Computed values

Crystal, Space group, Case, Functional, DOS near EF (about ±0.2 eV) [states/eV per atom]
sodium zinc antimonide, -, "film, in (100) orientation,, around 11 Å in thickness", WC, 0.077
SrAg2Si2, #139, -, PBE, 0.298
ZrC, -, "(001) film, about 9 Å thick, with Hf for the outermost Zr", PBE, 0.158
Pb3C2Ge, #156, "(11-20)-oriented surface, 7.8 Å thick film", WC, 0.382